Simulation summary

crystal	space group	functional	remark	mixing energy relative to Pb and Cd in the Fm-3m structure [meV per atom]
Cd3Pb	Pm-3m, no. 221	DFT (LDA)	doubtful: it includes the strain energy of another functional's geometry	50.10
CdPb3	Pm-3m, no. 221	MACE-MPA-0 (machine-learned potential)	-	31.71